Computed values

Calculations on the (Si_Hf + Si_Hf) complex in monoclinic HfO₂ with hybrid DFT (HSE06) yield an association energy (positive = bound) for (Si_Hf–Si_Hf)⁺¹ formed from Si_Hf⁰ + Si_Hf⁺¹ of 0.91 eV, an association energy (positive = bound) for (Si_Hf–Si_Hf)⁰ formed from Si_Hf⁰ + Si_Hf⁰ of 0.69 eV and an association energy (positive = bound) for (Si_Hf–Si_Hf)⁻² formed from Si_Hf⁻¹ + Si_Hf⁻¹ of 0.49 eV.